Computed values

At the r2SCAN+rVV10 level, monoclinic (P21/c) Hf0.5Zr0.5O2 with La on 12.5% of the cation sites and Ta on 12.5% of the cation sites (stress-free, one quasi-random Hf12Zr12La4Ta4O64 cell) (remark: not checked against measurements) shows a theoretical band gap (counting any defect levels) of 3.73 eV.
According to HSE06 on r2SCAN+rVV10 geometries, wurtzite AlN doped with 41.7% In on the cation sites (zero stress, single Al₂₈In₂₀N₄₈ SQS, lowest-energy unconstrained switching path found, 48 f.u. reversed) has a theoretical band gap (at the transition state) of 2.48 eV.
According to DFT-HSE06, Y,Ce-codoped polar orthorhombic (Pca2_1) ZrO₂ with Y on 6.25% and Ce on 3.12% of the cation sites and compensating vacancies on 1.56% of the O sites (zero stress, one Zr₂₉Y₂CeO₆₃ special quasirandom structure (SQS)) (remark: not checked against measurements) has a theoretical band gap (counting any defect levels) of 3.77 eV.
At the HSE06 on r2SCAN+rVV10 geometries level, wurtzite Al₀.₈₃Sc₀.₁₇N doped with 2.08% Lu on the cation sites (zero stress, one Al₃₉Sc₈LuN₄₈ special quasirandom structure (SQS)) (remark: this method missed its lab check) shows a theoretical band gap (counting any defect levels) of 5.11 eV.
According to HSE06 on r2SCAN+rVV10 geometries, silicon-doped Pca2_1 HfO₂ (6.25% of cation sites) with the dopants filling neighbouring cation planes perpendicular to the polar c axis successively (mechanically free Hf₃₀Si₂O₆₄ cell, single-domain switching by way of Pbcm, oxygen traversing the cation layers) has a theoretical band gap (at the transition state) of 5.73 eV.
At the HSE06 on r2SCAN+rVV10 geometries level, wurtzite GaN with substitutional Zn on 12.5% of cations, charge-compensated by N vacancies on 4.17% of the N sublattice (zero stress, one Ga₄₂Zn₆N₄₆ special quasirandom structure (SQS)) (remark: this method missed its lab check) shows a theoretical band gap (counting any defect levels) of 1.60 eV.
According to HSE06 on r2SCAN+rVV10 geometries, B1-phase ZnO with Mg occupying 50% of cation sites (zero stress, one Zn₂₄Mg₂₄O₄₈ special quasirandom structure (SQS)) (remark: this method missed its lab check) has a theoretical band gap (counting any defect levels) of 3.95 eV.
According to r2SCAN+rVV10, Ti-substituted Pca2₁ Hf₀.₅Zr₀.₅O₂, 6.25% of cation sites ((111) film, ε_xx = ε_yy = +2%, single SQS cell (Hf₁₅Zr₁₅Ti₂O₆₄)) (remark: not checked against measurements) has a theoretical band gap (counting any defect levels) of 3.40 eV.
At the DFT-PBEsol level, rock-salt MgO with 3 Be for Mg in 16 formula units (one quasi-random cell, stress-free, space group P1) (remark: not checked against measurements) shows a theoretical band gap of 4.30 eV.
According to HSE06 on r2SCAN+rVV10 geometries, antipolar Pbca HfO₂ co-doped with 6.25% Y and 3.12% Ti on the cation sublattice and charge-compensated by 1.56% vacancies on the O sublattice (zero stress, one Hf₂₉Y₂TiO₆₃ special quasirandom structure (SQS)) (remark: not checked against measurements) has a theoretical band gap (counting any defect levels) of 4.89 eV.
According to DD-PBE0 on r2SCAN+rVV10 geometries, Al-doped anatase TiO₂ with 2 Al substituting for Ti and 1 oxygen vacancy per 16 formula units (one special quasirandom structure, stress-free, space group P1) (remark: not checked against measurements) has a theoretical band gap of 3.93 eV.
At the HSE06 on r2SCAN+rVV10 geometries level, scandium and niobium co-doped ZrO₂, antipolar orthorhombic phase (Pbca), at 6.25% and 6.25% of cation sites, respectively (zero stress, one Zr₂₈Sc₂Nb₂O₆₄ special quasirandom structure (SQS)) (remark: not checked against measurements) shows a theoretical band gap (counting any defect levels) of 4.72 eV.
At the DFT-r2SCAN level, tetragonal (P42/nmc) Hf0.5Zr0.5O2 with La on 6.25% of the cation sites and compensating vacancies on 1.56% of the O sites (clamped to the polar phase's (111) plane at +3% biaxial strain, in its own lowest orientation, one quasi-random Hf15Zr15La2O63 cell) (remark: not checked against measurements; the tetragonal cell is distorted, and is tetragonal only on average) shows a theoretical band gap (counting any defect levels) of 4.37 eV.
At the DFT (LDA) level, tetragonal HfO₂ in P42/nmc with Al at 6.25% and Ti at 3.12% of the cation sites and O vacancies at 1.56% of the O sites for charge neutrality (zero stress, one Hf₂₉Al₂TiO₆₃ special quasirandom structure (SQS)) (remark: not checked against measurements; the tetragonal cell is distorted, and is tetragonal only on average) shows a theoretical band gap (counting any defect levels) of 3.09 eV.
According to DFT-HSE06, tetragonal (P42/nmc) Hf₀.₅Zr₀.₅O₂ doped with 6.25 at.% Si (cation basis) (zero stress, one Hf₁₅Zr₁₅Si₂O₆₄ special quasirandom structure (SQS)) (remark: not checked against measurements; the tetragonal cell is distorted, and is tetragonal only on average) has a theoretical band gap (counting any defect levels) of 5.87 eV.
At the HSE06 on r2SCAN+rVV10 geometries level, Ca-doped monoclinic ZrO₂ (P21/c) with Ca on 3.12% of cation sites and charge-compensating vacancies on 1.56% of O sites (Zr₃₁CaO₆₃ SQS supercell, one configuration, matched to the polar phase's (111) plane at +2% biaxial strain, own lowest-energy orientation) (remark: not checked against measurements) shows a theoretical band gap (counting any defect levels) of 5.12 eV.
According to HSE06 on r2SCAN+rVV10 geometries, o-HfO₂:Zr (Pca2₁, 75% of cations) with the dopants filling successive neighbouring cation planes stacked along [010] (mechanically free, Zr₂₄Hf₈O₆₄ cell, lowest of the unconstrained pathways found for reversing the polarization of 32 formula units) has a theoretical band gap (at the transition state) of 5.80 eV.
According to DD-PBE0 on r2SCAN+rVV10 geometries, Ruddlesden-Popper-type Ba₂TiO₄ ((001) epitaxial film at a biaxial misfit strain of -2%, I4/mmm phase) (remark: not checked against measurements) has a theoretical band gap of 3.61 eV.
At the HSE06 on r2SCAN+rVV10 geometries level, a rhombohedral-stacked MoS₂ bilayer in the AbA BcB configuration (with +4% biaxial strain applied, stacking notation starts at the bottom, capitals mark anions) (remark: not checked against measurements) shows a theoretical band gap of 0.80 eV.
At the DFT-HSE06 level, polar orthorhombic (Pca21) HfO2 with Zr on 25% of the cation sites, with the dopants filling adjacent cation planes in turn, normal to the polar phase's b axis (stress-free, Hf24Zr8O64 cell) shows a theoretical band gap (counting any defect levels) of 5.83 eV.
At the HSE06 on r2SCAN+rVV10 geometries level, the 180° domain wall on the (314̄0) plane in wurtzite AlP (IDB*-type boundary kinked every 3½ cells, advancing by displacement of its kinks, biaxially strained by +3% in the plane normal to the polar axis) (remark: not checked against measurements; small changes of the gap are unreliable) shows a theoretical band gap (of a single domain, on the supercell's k-mesh) of 2.40 eV, a theoretical band gap (with the walls, on the supercell's k-mesh) of 2.33 eV, a valence band edge relative to a single domain's of 0.07 eV and a conduction band edge relative to a single domain's of -0.01 eV.
At the DD-PBE0 on r2SCAN+rVV10 geometries level, Ti-site-substituted SrTiO₃ in the perovskite structure (1 Ce per 8 f.u.) (stress-free, space group R3) (remark: not checked against measurements) shows a theoretical band gap of 4.08 eV.
According to DFT (LDA), tetragonal Hf₀.₅Zr₀.₅O₂ in P42/nmc with Gd at 12.5% and Ce at 6.25% of the cation sites and O vacancies at 3.12% of the O sites for charge neutrality (zero stress, one Hf₁₃Zr₁₃Gd₄Ce₂O₆₂ special quasirandom structure (SQS)) (remark: not checked against measurements; the tetragonal cell is distorted, and is tetragonal only on average; nearer to cubic than to tetragonal; 4f levels left out) has a theoretical band gap (counting any defect levels) of 1.94 eV.
According to DFT-PBEsol, non-polar orthorhombic HfO₂ (space group Pbcn) doped with 6.25 cat.% Dy and charge-balanced by oxygen vacancies on 1.56% of oxygen sites (zero stress, one Hf₃₀Dy₂O₆₃ special quasirandom structure (SQS)) (remark: not checked against measurements; 4f levels left out) has a theoretical band gap (counting any defect levels) of 3.53 eV.